Calculated properties

Task: estimate the HSE result for the (100) surface of W2Mo8Cr [C2/m] (7.6 Å film).
Answer: work function 4.26 eV

Q: What does PET-MAD-S 1.6 (machine-learned potential) give for a neutral N interstitial in Sr6N2OF3 [C2/m] (36-atom cell, from the pure elements)?
A: The energy of formation is -1.90 eV.

Q: What does r²SCAN give for orthorhombic Nb2TiVO8 [Imm2]?
A: The DOS near E_F (about ±0.4 eV) is 0.336 states/eV per atom, the spin polarization near E_F is 70.37 % and the maximum site-projected spin moment is 1.867 Bohr magnetons.

Task: estimate the GGA-PBEsol result for rhombohedral MgYAu4Zn2 [R-3m].
Answer: DOS near E_F (about ±0.2 eV) 0.374 states/eV per atom

Q: What does vdW-DF2 give for an indium atom occupying an aluminum lattice site in rhombohedral Ba2Pd6AlAs [R-3m] (1 of 4 replaced)?
A: The DOS near E_F (about ±0.4 eV) is 0.372 states/eV per atom.

Q: What does HSE give for a mercury atom occupying a silver lattice site (site 1 of 2) in monoclinic Fr2Ag2HfSe4 [C2] (1 of 8 replaced)?
A: The computed largest energy gap near the Fermi level is 1.296 eV, the computed ε(lowest unoccupied) − ε(highest occupied) is 0.423 eV, the cell spin magnetic moment is 1 Bohr magnetons and the maximum site-projected spin moment is 0.217 Bohr magnetons.

Task: estimate the HSE result for a (10-10) surface slab of V6Au (around 10 Å thick, {541} surface in the parent cubic setting).
Answer: computed band gap 0.00 eV

Task: estimate the r²SCAN result for neutral selenium on the tin site in triclinic K2SnSe3 [P-1] (36-atom host supercell).
Answer: computed largest energy gap near the Fermi level 1.484 eV and computed ε(lowest unoccupied) − ε(highest occupied) 1.484 eV

Task: estimate the rVV10 result for monoclinic HfSe2 [C2/m].
Answer: mean atomic volume 26.1 Å3/atom

Q: What does GGA-PBEsol give for the (010) surface of NbCuSn [Pnma] (5.8 Å film)?
A: The surface energy γ is 1.77 J/m².

Q: What does HSE give for a two-dimensional crystal of WMo2Se6?
A: The ionization energy is 5.63 eV.

Task: estimate the r²SCAN result for In2Al2BAs5 [Cm].
Answer: computed band gap 0.68 eV